[PBE+D3(BJ)] trigonal ZnHgCdSe₃ (No. 156): formation energy per atom = -0.43 eV/atom
[GGA-PBE] trigonal MoWN₂ (No. 156), +1.5% biaxial strain in the (0001) plane: cell volume per atom = 10.4 Å3/atom
[SevenNet-0 (machine-learned potential)] Co4NiSi10 (R-3m): G_Hill = 14.49 GPa, Young's modulus (Voigt–Reuss–Hill average) = 42.15 GPa, C11 = 181.3 GPa, C12 = 142.8 GPa, C13 = 135.8 GPa, C33 = 190.2 GPa
[GGA-PBEsol] Ir2NiAgAl8 (C222): mean density of states in a window of roughly ±0.4 eV centred on EF = 0.431 states/eV per atom
[rev-vdW-DF2] Sn₂SeS, atomically thin sheet, on the lattice of Ge2SeS: ionization potential = 4.34 eV
[PBE+D3(BJ)] rhombohedral MgCs₄As₂Cl₁₂ (No. 166), -0.5% biaxial strain in the (10-10) plane (remark: doubtful): mh* (harmonic average over directions) = 1.838 mₑ
[GGA-PBEsol] Fe3PtNi (P4mm): spin polarization near EF = -41.72 %, maximum spin magnetic moment on a single atom = 2.772 μ_B
[rev-vdW-DF2] Pt3NiS4 (R3m): formation energy per atom = -0.33 eV/atom
[MACE-MPA-0 (machine-learned potential)] rhombohedral Zn₂Mg₃O₅ (No. 166): formation energy per atom = -2.27 eV/atom
[GGA-PBE] Li2PbNAs (P4/mmm), +1% biaxial strain in the (001) plane, other dimensions held (remark: without LO-TO splitting): highest phonon wavenumber at q = 0 (without LO–TO splitting) = 483 cm⁻¹
[PET-OMAD-S (machine-learned potential)] trigonal SiGe (No. 156), -0.5% uniaxial strain along [1-100]: elastic strain energy = 0.167 meV per atom, uniaxial stress (+ tensile, − compressive) = -0.554 GPa
[DFT-LDA] RuCo4Si10 (R-3m), +3% uniaxial strain along [0001], other dimensions held: mean density of states in a window of roughly ±0.4 eV centred on EF = 0.383 states/eV per atom
[GGA-PBE] orthorhombic ZnMgSi₂O₆ (No. 26): ρ_calc = 4.737 g/cc, average nearest-neighbor distance = 1.850 Å, lattice parameter a = 7.034 Å, unit-cell parameter b = 4.855 Å, unit-cell edge length c = 4.965 Å, mean bond length between the Si site and its 6 nearest neighbours = 1.819 Å
[GGA-PBE] hexagonal NbZrN₂ (No. 187), +2.4% uniaxial strain along [11-20]: cell volume per atom = 11.5 Å3/atom
[GGA-PBEsol] monoclinic Hg₃SnSe₂Te₂ (No. 12): mean bond length between the Hg site and its 6 nearest neighbours = 2.950 Å
[optB88-vdW] Pt2SSe3 (P-1) (remark: doubtful: it relaxed to a cell whose proportions differ from the given one's by over 8%): mean density of states in a window of roughly ±0.4 eV centred on EF = 0.168 states/eV per atom, relative energy E_rel (reference: Pm ordering) = -0.627 meV per atom